HSE06 predicts that GaNbO4 (C2/m) has a computed Eg of 5.12 eV.
r2SCAN+rVV10 predicts that MgIr2Si4O12 (P-1) has a volume per atom of 11.9 Å³/atom.
r²SCAN predicts that GeMo2N4 (Fdd2) has a net magnetic moment μ of 0.00 μB per atom.
HSE06 fit to orders, Monte Carlo predicts that MnTcO3 (manganese technetium oxide) (R32) (transition: Néel) has a T_N from exchange constants fitted to HSE06 energies of spin configurations of 348 K.
r2SCAN+rVV10 gives MnGeSi2N5 (Cm) a mass per unit volume of 4.76 g/cm^3, a decomposition energy (negative if stable) of 146 meV per atom and a cohesive energy of the solid of 5.34 eV per atom.
r2SCAN+rVV10 predicts that InSbSiSe5 (P3m1) has a mass per unit volume of 4.99 g/cm^3, a decomposition energy (negative if stable) of 236 meV per atom, a cohesive energy of the solid of 3.23 eV per atom and a DOS at EF of 0.49 per eV per atom.
r²SCAN predicts that rutile TaO2 (P42/mnm) has a mass per unit volume of 10.06 g/cm^3, a cohesive energy of the solid of 7.35 eV per atom and a DOS at EF of 0.369 per eV per atom. Experiment gives it a density of 10 g/cm³ (tetragonal, 298 K).
r²SCAN gives GaTi3N2 (gallium titanium nitride) (P63/mmc) a bulk modulus K of 195 GPa.
HSE06 gives Mn2ZrO6 (manganese zirconium oxide) (P42/mnm) a computed smallest direct gap of 2.02 eV.
r2SCAN+U gives NiAlO2 (nickel aluminum oxide) (C222) a shear modulus μ of 35 GPa and an E of 95 GPa.
r²SCAN predicts that K2Na3B3 (potassium sodium boride) (P-4m2) has a mass per unit volume of 1.17 g/cm^3, a decomposition energy (negative if stable) of 40 meV per atom, a cohesive energy of the solid of 2.95 eV per atom and a DOS at EF of 0.39 per eV per atom.
r2SCANh gives Li2Ni5MnO8 (lithium nickel manganese oxide) (P4122) (remark: the magnetic order is undecided) a largest local moment of 2.63 μ_B, a magnetization of 0.25 T and an energy by which FM order is favored over the best competing order of -64 meV per magnetic atom.